First-principles data

Q: What does GGA-PBE give for TbSF [Pnma, no. 62]?
A: The mass per unit volume is 6.75 g/cm^3 and the decomposition energy (negative if stable) is 9 meV/atom.
In the lab, TbSF (tetragonal PbFCl type, P4/nmm) shows a density of 7.04 g/cm³ (X-ray density).

Q: What does r²SCAN give for Th4Ni3Rh [P21/m, no. 11]?
A: The net magnetic moment μ is 0.00 Bohr magnetons per atom.